{"formula": "amorphous indium gallium zinc oxide with an atomic ratio of In:Ga:Zn = 3:2:1", "case": "O atom (bonded to 3 In and 1 Zn; 3.88 Å from the defect) at an O vacancy (charge +2; the missing O was bonded to 1 In, 2 Ga and 1 Zn; nearest metals Zn at 2.4 Å, Ga at 2.5 Å, In at 2.8 Å, Ga at 2.9 Å and Ga at 3.5 Å)", "xc": "HSE06 on r²SCAN geometries", "remark": "such values missed their lab check; a learned potential made the glass", "electric quadrupole coupling constant C_Q of the O-17 nucleus [MHz]": -2.49}
{"formula": "amorphous In-Ga-Zn oxide (In:Ga:Zn = 2:1:2)", "case": "O atom (bonded to 2 In and 2 Zn; 3.43 Å from the defect) at an O vacancy with one H 2.9 Å away (charge -1; as H on metal; the missing O was bonded to 2 Ga and 1 Zn; the metals nearest to the vacant site are In at 2.1 Å, In at 2.1 Å, Zn at 2.2 Å, Zn at 3.3 Å and Ga at 3.4 Å)", "xc": "HSE06 on r²SCAN geometries", "remark": "such values missed their lab check; a learned potential made the glass; it may ionize in a larger cell; metals trap two of the electrons, and in HSE06 such forms are almost never as stable as charge +1; includes a lasting rearrangement of the glass", "electric quadrupole coupling constant C_Q of the O-17 nucleus [MHz]": -2.69}
{"formula": "amorphous gallium zinc oxide with an atomic Ga:Zn ratio of 5:1", "case": "O atom (bonded to 2 Ga and 1 Zn; 2.95 Å from the defect) at an O vacancy holding two H (charge 0; as two H on metals; the missing O was bonded to 3 Ga; nearest metals Ga at 1.8 Å, Ga at 2.1 Å, Ga at 2.2 Å, Ga at 3.1 Å and Zn at 3.4 Å)", "xc": "r2SCAN", "remark": "such values missed their lab check; a learned potential made the glass", "electric quadrupole coupling constant C_Q of the O-17 nucleus [MHz]": 6.13, "η (EFG)": 0.44}
{"formula": "amorphous indium gallium zinc oxide with an atomic ratio of In:Ga:Zn = 2:3:1", "case": "O atom (bonded to 1 In, 1 Ga and 2 Zn at 1.87 to 2.38 Å), pristine, quenched model 4", "xc": "r²SCAN with semicore states", "remark": "such values missed their lab check; a learned potential made the glass", "electric quadrupole coupling constant C_Q of the O-17 nucleus [MHz]": -2.66}
{"formula": "amorphous In-Ga oxide (In:Ga = 1:5)", "case": "O atom (bonded to 1 In and 2 Ga; 3.18 Å from the defect) at interstitial H (charge -1; as H on metal; nearest metals Ga at 1.6 Å, Ga at 2.3 Å, Ga at 2.4 Å, Ga at 2.8 Å and Ga at 3.0 Å)", "xc": "LAK on r²SCAN geometries", "remark": "such values missed their lab check; a learned potential made the glass; usually not the lowest form at this charge", "electric quadrupole coupling constant C_Q of the O-17 nucleus [MHz]": 4.27}
{"formula": "amorphous indium zinc oxide with an atomic In:Zn ratio of 1:2", "case": "O atom (bonded to 1 In and 3 Zn; 3.70 Å from the defect) at interstitial H (charge +1; as a hydroxyl; nearest metals Zn at 2.2 Å, In at 2.5 Å, In at 2.7 Å, Zn at 2.8 Å and Zn at 2.9 Å)", "xc": "HSE06 on r²SCAN geometries", "remark": "such values missed their lab check; a learned potential made the glass", "electric quadrupole coupling constant C_Q of the O-17 nucleus [MHz]": 3.77}
{"formula": "amorphous indium gallium zinc oxide with an atomic ratio of In:Ga:Zn = 1:1:2", "case": "O atom (bonded to 1 Ga and 3 Zn; 2.94 Å from the defect) at an O vacancy (charge 0; the missing O was bonded to 1 In, 1 Ga and 2 Zn; nearest metals Zn at 1.8 Å, In at 1.9 Å, Zn at 1.9 Å, Ga at 2.5 Å and Zn at 3.4 Å)", "xc": "HSE06 on r²SCAN geometries", "remark": "such values missed their lab check; a learned potential made the glass; the sign means little, as η is near 1", "electric quadrupole coupling constant C_Q of the O-17 nucleus [MHz]": 3.07}
{"formula": "amorphous indium gallium zinc oxide with an atomic ratio of In:Ga:Zn = 1:4:1", "case": "O atom (bonded to 1 In, 1 Ga and 1 Zn; to 1 In, 2 Ga and 1 Zn without the defect; 3.40 Å from the defect) at an O vacancy holding two H (charge +2; as one H on metal and a hydroxyl; the missing O was bonded to 2 Ga and 1 Zn; nearest metals Ga at 1.9 Å, Ga at 2.2 Å, Zn at 2.6 Å, Ga at 3.0 Å and Ga at 3.6 Å)", "xc": "LAK on r²SCAN geometries", "remark": "such values missed their lab check; a learned potential made the glass", "electric quadrupole coupling constant C_Q of the O-17 nucleus [MHz]": 3.93}
{"formula": "amorphous gallium zinc oxide with an atomic Ga:Zn ratio of 1:1", "case": "O atom (bonded to 1 Ga and 2 Zn; 3.45 Å from the defect) at an O vacancy (charge 0; the missing O was bonded to 2 Ga and 1 Zn; nearest metals Ga at 1.7 Å, Zn at 1.9 Å, Ga at 2.9 Å, Ga at 3.0 Å and Ga at 3.6 Å)", "xc": "HSE06 on r²SCAN geometries", "remark": "such values missed their lab check; a learned potential made the glass; includes a lasting rearrangement of the glass", "electric quadrupole coupling constant C_Q of the O-17 nucleus [MHz]": 5.10}
{"formula": "a-InGaZnO₄ (cooling rate 270 K/ps)", "case": "O atom (bonded to 1 In, 1 Ga and 1 Zn; 1.62 Å from the defect) at interstitial H (charge -1; as a hydroxyl; nearest metals In at 2.4 Å, In at 2.6 Å, Zn at 2.6 Å, Zn at 2.8 Å and Ga at 2.9 Å)", "xc": "LAK on r²SCAN geometries", "remark": "such values missed their lab check; a learned potential made the glass; it may ionize in a larger cell; metals trap two of the electrons, and in HSE06 such forms are almost never as stable as charge +1; includes a lasting rearrangement of the glass", "electric quadrupole coupling constant C_Q of the O-17 nucleus [MHz]": 2.06}
{"formula": "amorphous In-Ga-Zn oxide (In:Ga:Zn = 3:1:2)", "case": "O atom (bonded to 1 In, 1 Ga and 1 Zn; 2.03 Å from the defect) at interstitial H (charge +1; as a hydroxyl; nearest metals Zn at 2.5 Å, In at 2.5 Å, In at 2.8 Å, In at 2.9 Å and Ga at 2.9 Å)", "xc": "r2SCAN", "remark": "such values missed their lab check; a learned potential made the glass", "electric quadrupole coupling constant C_Q of the O-17 nucleus [MHz]": 3.75, "η (EFG)": 0.51}
{"formula": "amorphous indium gallium zinc oxide with an atomic ratio of In:Ga:Zn = 2:1:3", "case": "O atom (bonded to 4 In and 1 Zn; to 3 In and 1 Zn without the defect; 3.46 Å from the defect) at an O vacancy holding one H (charge -1; as H on metal; the missing O was bonded to 2 In and 2 Zn; nearest metals In at 1.4 Å, In at 2.3 Å, Zn at 2.4 Å, Zn at 3.1 Å and Zn at 3.1 Å)", "xc": "HSE06 on r²SCAN geometries", "remark": "such values missed their lab check; a learned potential made the glass; it may ionize in a larger cell; metals trap two of the electrons, and in HSE06 such forms are almost never as stable as charge +1", "electric quadrupole coupling constant C_Q of the O-17 nucleus [MHz]": 2.22}